Calculated properties

HISS + transition-state theory with a kT/h prefactor run on oxygen vacancy near the a-Al2O3/a-InGa3Zn2O8 interface, 0.7 Å into the amorphous Al2O3 from interface 1, total charge +1, reaction: H in the O vacancy → the vacancy + H on a nearby anion (remark: one path at one site in one model; not checked against measurements) finished: base-10 logarithm of the zero-point-corrected forward rate in s⁻¹ at 125 °C = -23.3, base-10 logarithm of the zero-point-corrected forward rate in s⁻¹ at 400 °C = -8.3, base-10 logarithm of the reverse rate constant (s⁻¹) including zero-point energy at 125 °C = 10.8, base-10 logarithm of the reverse rate constant (s⁻¹) including zero-point energy at 400 °C = 11.9
RPBE + transition-state theory with a kT/h prefactor run on Si dangling bond with two C back-bonds and one N back-bond near the nitridated SiO2/4H-SiC(11-20) interface, 0.6 Å into the 4H-SiC from interface 2, total charge 0, reaction: Si-H + H′2 → Si-H′ + HH′ (remark: one path at one site in one model; the same calculation in HSE06 missed its lab check) finished: base-10 logarithm of the zero-point-corrected forward rate in s⁻¹ at 125 °C = -11.1, base-10 logarithm of the zero-point-corrected forward rate in s⁻¹ at 400 °C = -1.1, base-10 logarithm of the reverse rate constant (s⁻¹) including zero-point energy at 125 °C = -20.2, base-10 logarithm of the reverse rate constant (s⁻¹) including zero-point energy at 400 °C = -6.5
r2SCAN + transition-state theory with a kT/h prefactor run on O vacancy near the SiO2/polar-GaN interfaces, 0.7 Å into the amorphous SiO2 from interface 1, the Ga face, (0001), of GaN against SiO2, total charge +1, reaction: H in the O vacancy → the vacancy + H on a nearby anion (remark: one path at one site in one model; not checked against measurements) finished: base-10 logarithm of the zero-point-corrected forward rate in s⁻¹ at 125 °C = -14.8, base-10 logarithm of the zero-point-corrected forward rate in s⁻¹ at 400 °C = -3.3, base-10 logarithm of the reverse rate constant (s⁻¹) including zero-point energy at 125 °C = -5.4, base-10 logarithm of the reverse rate constant (s⁻¹) including zero-point energy at 400 °C = 2.3
HISS + transition-state theory with a kT/h prefactor run on V_O close to the interface in SiO2/Si(001) model 2, 1.4 Å into the amorphous SiO2 from interface 1, total charge +1, reaction: Si-H-Si → Si-Si + H on a nearby anion (remark: one path at one site in one model; not checked against measurements) finished: base-10 logarithm of the zero-point-corrected forward rate in s⁻¹ at 125 °C = -14.0, base-10 logarithm of the zero-point-corrected forward rate in s⁻¹ at 400 °C = -2.8, base-10 logarithm of the reverse rate constant (s⁻¹) including zero-point energy at 125 °C = -6.5, base-10 logarithm of the reverse rate constant (s⁻¹) including zero-point energy at 400 °C = 1.7
HSE06 + transition-state theory with a kT/h prefactor run on regular Si-O bond near the a-SiO2/a-InGaZnO4 interface, 0.4 Å into the amorphous InGaZnO4 from interface 1, total charge 0, reaction: Si-O + H2S → Si-SH + H-O (remark: one path at one site in one model; not checked against measurements) finished: base-10 logarithm of the zero-point-corrected forward rate in s⁻¹ at 125 °C = -31.1, base-10 logarithm of the zero-point-corrected forward rate in s⁻¹ at 400 °C = -12.9, base-10 logarithm of the reverse rate constant (s⁻¹) including zero-point energy at 125 °C = -12.8, base-10 logarithm of the reverse rate constant (s⁻¹) including zero-point energy at 400 °C = -2.1
HSE06 + transition-state theory with a kT/h prefactor run on SiO2 on pseudomorphic Si0.75Ge0.25(001) with the in-plane lattice constant of Si, Si dangling bond (backed by two Si and one Ge, a centre of the Pb family) near the interface, 0.9 Å into the Si0.75Ge0.25 from interface 1, total charge -1, reaction: Si-H → H in one of that atom's back bonds (remark: one path at one site in one model; a carrier stays in the bands, so the reacting atoms have another charge; this method missed its lab check) finished: base-10 logarithm of the zero-point-corrected forward rate in s⁻¹ at 125 °C = -9.5, base-10 logarithm of the zero-point-corrected forward rate in s⁻¹ at 400 °C = -0.1
HISS + transition-state theory with a kT/h prefactor run on an O vacancy near the interface of HfO2 on Si(001), 0.3 Å into the amorphous HfO2 from interface 1, the upper (001) face of Si against HfO2, total charge 0, reaction: among the atoms of the O vacancy + H2, a step that breaks Si-H, Si-H and O-Hf and forms Si-H and Si-H (remark: one path at one site in one model; a more direct path may be much lower; not checked against measurements) finished: base-10 logarithm of the zero-point-corrected forward rate in s⁻¹ at 125 °C = -3.3, base-10 logarithm of the zero-point-corrected forward rate in s⁻¹ at 400 °C = 3.5, base-10 logarithm of the reverse rate constant (s⁻¹) including zero-point energy at 125 °C = 0.4, base-10 logarithm of the reverse rate constant (s⁻¹) including zero-point energy at 400 °C = 5.7
r2SCAN+rVV10 + transition-state theory with a kT/h prefactor run on oxygen vacancy (V_O) in the vicinity of the GeO2/Ge(001) interface, 2.1 Å into the amorphous GeO2 from interface 1, total charge 0, reaction: Ge-Ge + H2 → Ge-H + H-Ge (remark: one path at one site in one model; may include a change elsewhere in the stack; not checked against measurements) finished: base-10 logarithm of the zero-point-corrected forward rate in s⁻¹ at 125 °C = -18.9, base-10 logarithm of the zero-point-corrected forward rate in s⁻¹ at 400 °C = -5.7, base-10 logarithm of the reverse rate constant (s⁻¹) including zero-point energy at 125 °C = -10.8, base-10 logarithm of the reverse rate constant (s⁻¹) including zero-point energy at 400 °C = -0.9
HISS + transition-state theory with a kT/h prefactor run on Si4O5N2 on Si(001), Si dangling bond (backed by three Si, a model of the Pb1 centre) near the interface, 1.0 Å into the Si from interface 2, total charge 0, reaction: Si• + H2 → Si-H + H (remark: one path at one site in one model; the released atom ends up bonded, not free; the same calculation in HSE06 missed its lab check) finished: base-10 logarithm of the zero-point-corrected forward rate in s⁻¹ at 125 °C = 0.7, base-10 logarithm of the zero-point-corrected forward rate in s⁻¹ at 400 °C = 5.9, base-10 logarithm of the reverse rate constant (s⁻¹) including zero-point energy at 125 °C = 7.0, base-10 logarithm of the reverse rate constant (s⁻¹) including zero-point energy at 400 °C = 9.6
RPBE + transition-state theory with a kT/h prefactor run on regular Zn-O bond near the a-HfO2/a-InGa3Zn2O8 interface, 0.3 Å into the amorphous HfO2 from interface 1, total charge 0, reaction: Zn-O + H2O → Zn-OH + H-O (remark: one path at one site in one model; not checked against measurements) finished: base-10 logarithm of the zero-point-corrected forward rate in s⁻¹ at 125 °C = -0.2, base-10 logarithm of the zero-point-corrected forward rate in s⁻¹ at 400 °C = 5.4, base-10 logarithm of the reverse rate constant (s⁻¹) including zero-point energy at 125 °C = 2.0, base-10 logarithm of the reverse rate constant (s⁻¹) including zero-point energy at 400 °C = 6.7
r2SCAN + transition-state theory with a kT/h prefactor run on threefold-coordinated N with a dangling bond (bonded to two Si and one Ga) near Si3N4/GaN interfaces on polar GaN faces, 1.5 Å into the amorphous Si3N4 from interface 1, the Ga face, (0001), of GaN against Si3N4, total charge 0, reaction: N-H + H′2 → N-H′ + HH′ (remark: one path at one site in one model; not checked against measurements) finished: base-10 logarithm of the zero-point-corrected forward rate in s⁻¹ at 125 °C = -4.1, base-10 logarithm of the zero-point-corrected forward rate in s⁻¹ at 400 °C = 3.1, base-10 logarithm of the reverse rate constant (s⁻¹) including zero-point energy at 125 °C = -4.1, base-10 logarithm of the reverse rate constant (s⁻¹) including zero-point energy at 400 °C = 3.1
r2SCAN+rVV10 + transition-state theory with a kT/h prefactor run on a Si dangling bond (backed by one Ge, one O and one Si) near the interface of HfO2/SiO2 on Si0.75Ge0.25(001) strained to Si, 0.6 Å into the Si0.75Ge0.25 from interface 1, the upper (001) face of Si0.75Ge0.25 against SiO2, total charge 0, reaction: Si-H + HF → Si-F + H2 (remark: one path at one site in one model; not checked against measurements) finished: base-10 logarithm of the zero-point-corrected forward rate in s⁻¹ at 125 °C = 4.3, base-10 logarithm of the zero-point-corrected forward rate in s⁻¹ at 400 °C = 8.1, base-10 logarithm of the reverse rate constant (s⁻¹) including zero-point energy at 125 °C = -18.0, base-10 logarithm of the reverse rate constant (s⁻¹) including zero-point energy at 400 °C = -5.1
r2SCAN + transition-state theory with a kT/h prefactor run on oxygen vacancy near the a-HfO2/a-In3GaZn2O8 interface, 6.0 Å into the amorphous HfO2 from interface 2, total charge +2, reaction: H in the O vacancy + H on a nearby anion → the vacancy + H2 (remark: one path at one site in one model; not checked against measurements) finished: base-10 logarithm of the zero-point-corrected forward rate in s⁻¹ at 125 °C = -7.8, base-10 logarithm of the zero-point-corrected forward rate in s⁻¹ at 400 °C = 0.9, base-10 logarithm of the reverse rate constant (s⁻¹) including zero-point energy at 125 °C = 7.5, base-10 logarithm of the reverse rate constant (s⁻¹) including zero-point energy at 400 °C = 10.0
HISS + transition-state theory with a kT/h prefactor run on a regular O atom near the interface of amorphous Al2O3 on amorphous In3GaZn2O8, 2.0 Å into the amorphous Al2O3 from interface 1, total charge +1, reaction: O-H → H on another O, sought towards the channel's middle (remark: one path at one site in one model; not checked against measurements) finished: base-10 logarithm of the zero-point-corrected forward rate in s⁻¹ at 125 °C = -10.4, base-10 logarithm of the zero-point-corrected forward rate in s⁻¹ at 400 °C = -0.7, base-10 logarithm of the reverse rate constant (s⁻¹) including zero-point energy at 125 °C = 0.1, base-10 logarithm of the reverse rate constant (s⁻¹) including zero-point energy at 400 °C = 5.6
r2SCAN + transition-state theory with a kT/h prefactor run on Si3≡Si• dangling bond near the Si2N2O/Si(001) interface, 1.0 Å into the Si from interface 2, total charge 0, reaction: Si-H → H in one of that atom's back bonds (remark: one path at one site in one model; the same calculation in HSE06 missed its lab check) finished: base-10 logarithm of the zero-point-corrected forward rate in s⁻¹ at 125 °C = -6.9, base-10 logarithm of the zero-point-corrected forward rate in s⁻¹ at 400 °C = 1.4, base-10 logarithm of the reverse rate constant (s⁻¹) including zero-point energy at 125 °C = 10.4, base-10 logarithm of the reverse rate constant (s⁻¹) including zero-point energy at 400 °C = 11.6
HSE06 + transition-state theory with a kT/h prefactor run on normal In-O bond near the interface of amorphous Al2O3 on bixbyite In2O3(001), 0.6 Å into the bixbyite In2O3 from interface 2, total charge 0, reaction: In-O + H2O → In-OH + H-O (remark: one path at one site in one model; the reactants have a lower arrangement; not checked against measurements) finished: base-10 logarithm of the zero-point-corrected forward rate in s⁻¹ at 125 °C = 6.0, base-10 logarithm of the zero-point-corrected forward rate in s⁻¹ at 400 °C = 9.1
r2SCAN+rVV10 + transition-state theory with a kT/h prefactor run on oxygen vacancy near the a-HfO2/a-SiO2 interface, 0.8 Å into the amorphous SiO2 from interface 1, total charge 0, reaction: the O vacancy + H2 → 2 H on its cations (remark: one path at one site in one model; the bonds that change differ from those named; may include a change elsewhere in the stack; not checked against measurements) finished: base-10 logarithm of the zero-point-corrected forward rate in s⁻¹ at 125 °C = -22.0, base-10 logarithm of the zero-point-corrected forward rate in s⁻¹ at 400 °C = -7.5, base-10 logarithm of the reverse rate constant (s⁻¹) including zero-point energy at 125 °C = -9.7, base-10 logarithm of the reverse rate constant (s⁻¹) including zero-point energy at 400 °C = -0.3
r2SCAN + transition-state theory with a kT/h prefactor run on Si_2O≡Si dangling bond near the Si(001)/HfSiO4 interface, 0.6 Å into the Si from interface 2, the lower (001) face of Si against HfSiO4, total charge +1, reaction: Si-H + H on an anion → bare Si + H2 (remark: one path at one site in one model; the reactants have a lower arrangement; the same calculation in HSE06 missed its lab check) finished: base-10 logarithm of the zero-point-corrected forward rate in s⁻¹ at 125 °C = 6.1, base-10 logarithm of the zero-point-corrected forward rate in s⁻¹ at 400 °C = 9.1
r2SCAN + transition-state theory with a kT/h prefactor run on oxygen vacancy near the a-HfO2/a-InGaZn4O7 interface, 1.8 Å into the amorphous HfO2 from interface 2, total charge +2, reaction: H in the O vacancy + H on a nearby anion → the vacancy + H2 (remark: one path at one site in one model; not checked against measurements) finished: base-10 logarithm of the zero-point-corrected forward rate in s⁻¹ at 125 °C = 1.8, base-10 logarithm of the zero-point-corrected forward rate in s⁻¹ at 400 °C = 6.6
HISS + transition-state theory with a kT/h prefactor run on regular O atom near the interface of amorphous Al2O3 on β-Ga2O3(-201), 3.4 Å into the amorphous Al2O3 from interface 1, total charge +1, reaction: O-H → H on another O, sought towards the channel's middle (remark: one path at one site in one model; the reactants have a lower arrangement; not checked against measurements) finished: base-10 logarithm of the zero-point-corrected forward rate in s⁻¹ at 125 °C = 10.8, base-10 logarithm of the zero-point-corrected forward rate in s⁻¹ at 400 °C = 11.9
r2SCAN+rVV10 + transition-state theory with a kT/h prefactor run on a regular Al-O bond near the interface of Al2O3 on Ga-terminated GaAs(001), 1.2 Å into the amorphous Al2O3 from interface 1, the upper cation-terminated (001) face of GaAs against Al2O3, total charge 0, reaction: Al-O + H2O → Al-OH + H-O (remark: one path at one site in one model; not checked against measurements) finished: base-10 logarithm of the zero-point-corrected forward rate in s⁻¹ at 125 °C = 1.9, base-10 logarithm of the zero-point-corrected forward rate in s⁻¹ at 400 °C = 6.6